| compound | symmetry | system | functional | density of states within about 0.2 eV of the Fermi level [states/eV per atom] |
|---|---|---|---|---|
| hexagonal LiIr(11$\bar{2}$0) | P$\bar{6}$m2 | d$_{slab}$ = 4.0 Å | LDA | 1.103 |